Computed values

formula & symmetry & functional & remark & formation energy from the elements [eV atom⁻¹] \\
\hline
Ni₂CoNbSi₅ & Imm2 & r2SCAN meta-GGA & - & -0.39 \\
Zr₃VSe₅Te₃ & P3m1 & r²SCAN+rVV10 & - & -1.19 \\
SnHfSr₂S₆ & P4mm & DFT-LDA & doubtful: it includes the strain energy of another functional's geometry & -1.50 \\
Cd2Zn2S3Se & P3m1 & PET-MAD-S 1.6 (machine-learned potential) & - & -0.87 \\
NiPt₄Co₂Ru & P2/m & vdW-DF2 & doubtful: it includes the strain energy of another functional's geometry & 0.15 \\
Sn3InN & Pm-3m & PET-OMAD-S (machine-learned potential) & - & 0.33 \\
RhV₇ & I4/mmm & HSE06 hybrid DFT & doubtful: it includes the strain energy of another functional's geometry & -0.26 \\
Ga₂Si₂O₇ & C2/m & SevenNet-0 (machine-learned potential) & - & -2.34 \\
PbHg₅S₃Se₃ & P3m1 & N12 & - & -0.13 \\
LaSe₂ & Pma2 & vdW-DF-cx & doubtful: it includes the strain energy of another functional's geometry & -1.87 \\
Zn₃Pb₃Se₅Te & P3m1 & r2SCAN meta-GGA & - & -0.57 \\
HfGeSi₂O₈ & Pm & MACE-MPA-0 (machine-learned potential) & - & -2.66 \\